DFT results

r2SCAN predicts that Sc_Zn in hexagonal ZnTe (P6₄22, no. 181) (1/12 substitution) (remark: doubtful: the moment doesn't fit the electron count, so bands are partly filled on this k-mesh) has a net μ_spin per cell of 0.638 μ_B and a largest local spin magnetic moment μ_spin of 0.312 μ_B.

PBEsol predicts that neutral Vac_Hf (next to 6 Se) in trigonal ordered HfSnS₁.₅Se₂.₅ (P3m1, no. 156) (36-site supercell) (remark: doubtful: the moment doesn't fit the electron count, so bands are partly filled on this k-mesh) has a net μ_spin per cell of 1.161 μ_B and a largest local spin magnetic moment μ_spin of 0.205 μ_B.

r2SCAN predicts that neutral Caᵢ in hexagonal Ca₅P₃H (P6₃/mcm, no. 193) (36-site supercell) (remark: doubtful: the moment doesn't fit the electron count, so bands are partly filled on this k-mesh) has a net μ_spin per cell of 1.12 μ_B and a largest local spin magnetic moment μ_spin of 0.088 μ_B.

LDA gives Zn substituting for Co in a sheet of CoAlCl6 (1 in 4) a net μ_spin per cell of 1 μ_B and a largest local spin magnetic moment μ_spin of 0.248 μ_B.

TASK gives Zr substituting for Ag in AgCu2PS4 (Pmn21) (1 in 4) a net μ_spin per cell of 0.995 μ_B and a largest local spin magnetic moment μ_spin of 0.438 μ_B.

LDA predicts that neutral Sn_Nb in cubic LiNbFeSn (F4̄3m, no. 216) (32-site supercell) (remark: doubtful: the moment doesn't fit the electron count, so bands are partly filled on this k-mesh) has a net μ_spin per cell of 0.554 μ_B and a largest local spin magnetic moment μ_spin of 0.121 μ_B.

r2SCAN gives Ge_O (site 4 of 5) in alpha-SrSiO₃ (1/18 substitution) a net μ_spin per cell of 2 μ_B and a largest local spin magnetic moment μ_spin of 0.531 μ_B.

LDA gives Ir_Hf in tetragonal HfSiO₄ (I4₁/amd, no. 141) (1/8 substitution) a net μ_spin per cell of 1 μ_B and a largest local spin magnetic moment μ_spin of 0.588 μ_B.

PBEsol gives Re_Zn (site 3 of 3) in monoclinic Zn₃Mo₂O₉ (P2₁/m, no. 11) (1/6 substitution) a net μ_spin per cell of 1 μ_B.

PBEsol gives neutral Cr_Cd in rhombohedral CdCrF₆ (R3̄, no. 148) (32-site supercell) a net μ_spin per cell of 12 μ_B and a largest local spin magnetic moment μ_spin of 2.444 μ_B.

LDA gives Te substituting for I in RbKBrI (P4/mmm) (1 in 8) a net μ_spin per cell of 1 μ_B and a largest local spin magnetic moment μ_spin of 0.784 μ_B.

GAM predicts that Cl_O in monoclinic Ba₆Ge₂O (P2₁/c, no. 14) (1/4 substitution) (remark: doubtful) has a net μ_spin per cell of 0.308 μ_B and a largest local spin magnetic moment μ_spin of 0.008 μ_B.

rMS-RPBEl predicts that a neutral In vacancy in MnCo4In (F-43m) (24-atom cell) (remark: doubtful) has a net μ_spin per cell of 42.86 μ_B.

rMS-RPBEl predicts that neutral Hg_Rb in monoclinic Rb₂PdHg₂Cl₈ (C2/m, no. 12) (26-site supercell) has a net μ_spin per cell of 1 μ_B and a largest local spin magnetic moment μ_spin of 0.393 μ_B.

r²SCAN+rVV10 gives neutral Va_Na (next to 2 F and 5 O) in triclinic Na₂SVO₄F₃ (P1̄, no. 2) (44-site supercell) a net μ_spin per cell of 7 μ_B and a largest local spin magnetic moment μ_spin of 1.508 μ_B.

PBEsol predicts that Ga_Ge in thortveitite-type Sc₂Ge₂O₇ (1/6 substitution) has a net μ_spin per cell of 1 μ_B and a largest local spin magnetic moment μ_spin of 0.208 μ_B.

r²SCAN+D3(BJ) gives neutral Vac_Zr in cubic ordered Zr₀.₅Ti₀.₅Zn₂ (F4̄3m, no. 216) (24-site supercell) (remark: doubtful) a net μ_spin per cell of 8.279 μ_B.

mBEEF predicts that Mn_Fe (next to 2 Se and 4 Te) in monoclinic ordered FeTe₁.₅Se₀.₅ (Pm, no. 6) (1/8 substitution) (remark: doubtful: the moment doesn't fit the electron count, so bands are partly filled on this k-mesh) has a net μ_spin per cell of 6.596 μ_B and a largest local spin magnetic moment μ_spin of 3.111 μ_B.

LDA predicts that neutral Vac_F in orthorhombic CaH₂F₄ (Fddd, no. 70) (28-site supercell) has a net μ_spin per cell of 1 μ_B and a largest local spin magnetic moment μ_spin of 0.481 μ_B.

r2SCAN gives neutral Vac_Sc (site 1 of 3) in orthorhombic Sc₅GaN₆ (Pmmm, no. 47) (48-site supercell) (remark: doubtful: the moment doesn't fit the electron count, so bands are partly filled on this k-mesh) a net μ_spin per cell of 0.561 μ_B and a largest local spin magnetic moment μ_spin of 0.148 μ_B.

r²SCAN+D4 gives Cl_S (site 1 of 2) in monoclinic MgCu₂SiS₃Se (Cm, no. 8) (1/15 substitution) a net μ_spin per cell of 1 μ_B and a largest local spin magnetic moment μ_spin of 0.267 μ_B.

PBEsol gives neutral Rbᵢ in rhombohedral RbMg₄Sb₃ (R3̄m, no. 166) (32-site supercell) (remark: doubtful) a net μ_spin per cell of 0.356 μ_B and a largest local spin magnetic moment μ_spin of 0.028 μ_B.

HISS gives Fe_Mn in tetragonal Y₂MnSe₄ (I4₁/amd, no. 141) (1/4 substitution) a net μ_spin per cell of 19 μ_B and a largest local spin magnetic moment μ_spin of 4.624 μ_B.

PBEsol gives neutral Vac_Sr (site 1 of 2) in monoclinic Sr₂GeO₄ (P2₁/m, no. 11) (28-site supercell) a net μ_spin per cell of 2 μ_B and a largest local spin magnetic moment μ_spin of 0.232 μ_B.

PBEsol gives Mg_V in alpha-V₂O₅ (1/8 substitution) (remark: doubtful: the cell's symmetry or starting geometry may have kept it from a lower structure) a net μ_spin per cell of 3 μ_B and a largest local spin magnetic moment μ_spin of 1.694 μ_B.

optB88-vdW gives Lu_Ba (site 1 of 2) in orthorhombic BaTiO₃ (C222₁, no. 20) (1/6 substitution) (remark: doubtful) a net μ_spin per cell of 0.005 μ_B and a largest local spin magnetic moment μ_spin of 0.001 μ_B.

rSCAN gives a neutral Cl vacancy in MnN4H8Cl2 (C2/m) (45-atom cell) a net μ_spin per cell of 14 μ_B and a largest local spin magnetic moment μ_spin of 4.527 μ_B.

BLYP predicts that neutral Vac_Ba (site 1 of 3) in trigonal Ba₃MgTaNbO₉ (P3m1, no. 156) (30-site supercell) has a net μ_spin per cell of 2 μ_B and a largest local spin magnetic moment μ_spin of 0.387 μ_B.

PBEsol gives Br_S in stannite Ag₂ZnSnS₄ (1/16 substitution) (remark: doubtful) a net μ_spin per cell of 0.145 μ_B and a largest local spin magnetic moment μ_spin of 0.024 μ_B.

MVS gives Dy substituting for Lu in scheelite-type LuVO4 (I41/a) (25% Dy) a net μ_spin per cell of 5 μ_B and a largest local spin magnetic moment μ_spin of 5.135 μ_B.

LDA predicts that neutral Vac_N (site 6 of 8) in monoclinic ordered Ge₁.₅Si₁.₅N₄ (Cc, no. 9) (28-site supercell) has a net μ_spin per cell of 1 μ_B and a largest local spin magnetic moment μ_spin of 0.158 μ_B.

r2SCAN gives neutral Hᵢ in B1 KH (32-site supercell) a net μ_spin per cell of 1 μ_B and a largest local spin magnetic moment μ_spin of 0.049 μ_B.